1. C2Hf3N5Nb4 [P1], O at the N position (site 3 of 5), 1 of 10 replaced: DFT-LDA (remark: doubtful: it includes the strain energy of another functional's geometry) substitutional energy -1.30 eV
2. GaMgNi [P-62m]: GGA-PBEsol formation energy from the elements -0.29 eV atom⁻¹